Calculated properties

* Hf2Nb2C3 (space group C2/m): r²SCAN bulk modulus 218 GPa
* Cu4Ti3O8 (space group R-3m): r2SCAN+U shear modulus G 50 GPa, modulus of elasticity in tension 134 GPa